## Ni deposited on Ni(111) by thermal ALD, precursor Ni(dmap)2, first co-reactant CH₃CH₂I, second co-reactant H₂, doses: 10 Pa for 2 s then 100 Pa for 10 s then 100 Pa for 10 s, with 5 s purges, dmap: 1-dimethylamino-2-propoxide
a mean-field microkinetic model on rev-vdW-DF2 (worse than guessing on published processes) results
remark: this model missed its lab check; may miss an oxide, with no Hubbard U; the model has no sink for the precursor's carbon, so any that stays limits growth; self-limited growth
net growth per cycle of nickel at a deposition temperature of 200 °C: 9.8 atoms/nm²
net growth per cycle of nickel at a deposition temperature of 300 °C: 15 atoms/nm²